First-principles data

Sr4AuZn3 in Pmm2, neutral Zn vacancy (V_Zn) (site 3 of 3), 32-site supercell, all Δμ = 0 relative to the elemental phases by r2SCAN+SOC (remark: doubtful: it includes the strain energy of another functional's geometry) → formation enthalpy 0.70 eV
ZrRuAu2 in P4/mmm, neutral N interstitial (N_i), 32-site supercell, all Δμ = 0 relative to the elemental phases by PET-MAD-S 1.6 (machine-learned potential) → formation enthalpy 0.44 eV
SnPt3S2Se6, neutral Se vacancy (V_Se) (site 2 of 6) in a sheet, 36-site supercell, all Δμ = 0 relative to the elemental phases by MACE-MPA-0 (machine-learned potential) → formation enthalpy 1.81 eV
Ga2AlB3As6 in Cm, neutral B self-interstitial (B_i), 48-site supercell, all Δμ = 0 relative to the elemental phases by PBEsol+D3(BJ) (remark: doubtful: it includes the strain energy of another functional's geometry) → formation enthalpy 2.64 eV
MgSc4In3 in Pmma, neutral In on the Sc site (In_Sc) (site 2 of 2), 32-site supercell, all Δμ = 0 relative to the elemental phases by r2SCAN → formation enthalpy 0.66 eV
Sr2Mg5In3 in P-4m2, neutral Sr interstitial, 30-atom cell, from the pure elements by HSE06 (remark: doubtful: it includes the strain energy of another functional's geometry) → formation enthalpy 0.17 eV
Mg3Pd12Al in P4/mmm, neutral Al on the Mg site (Al_Mg) (site 2 of 2), 32-site supercell, all Δμ = 0 relative to the elemental phases by r2SCAN+SOC (remark: doubtful: it includes the strain energy of another functional's geometry) → formation enthalpy -0.60 eV
In5GaSe4S2 in P3m1, neutral In vacancy (site 3 of 5), 36-atom cell, from the pure elements by r2SCAN+rVV10 → formation enthalpy 2.85 eV
Mg2ScSn in P4/mmm, neutral Sc on the Sn site (Sc_Sn), 32-site supercell, all Δμ = 0 relative to the elemental phases by PBEsol → formation enthalpy 2.60 eV
Sc5PtPd2 in Fmmm, neutral Pd vacancy (V_Pd), 32-site supercell, all Δμ = 0 relative to the elemental phases by PBEsol (remark: doubtful: it relaxed to a cell whose proportions differ from the given one's by over 8%) → formation enthalpy 1.93 eV
SrPdSn3 in I4mm, neutral Pd vacancy (V_Pd), 25-site supercell, all Δμ = 0 relative to the elemental phases by r2SCAN → formation enthalpy 1.66 eV
CsB3H8 in Cmcm, neutral Cs vacancy (V_Cs), 72-site supercell, all Δμ = 0 relative to the elemental phases by r2SCAN → formation enthalpy 5.69 eV